Simulation summary

[PBE] MgSnSeTe (space group P4/mmm), -0.75% uniaxial strain along [110]: mean strain normal to the load axis = 0.119 %
[PBEsol] tetragonal Ruddlesden-Popper Sr3Hf2O7 (space group I4/mmm), +2% uniaxial strain along [110]: mean strain normal to the load axis = -0.550 %